First-principles data

Within DFT (PBEsol), a molybdenum adatom on titanium (0001) (remark: the same calculation in r2SCAN+rVV10 missed its lab check on barriers; the search for paths was incomplete; a saddle lies slightly off the traced path; the program warned about an electronic state; functionals disagree on its spin) is found to have a barrier for replacement of a surface-layer atom by the adatom (exchange process) of 0.633 eV. Within r2SCAN+rVV10, a single W adatom on the Ta(110) surface alloy with 25 at.% In in the outermost layer (remark: not checked against measurements; a lower route may have been missed; the added element's arrangement is assumed) is found to have a barrier for replacement of a surface-layer atom by the adatom (exchange process) of 0.983 eV.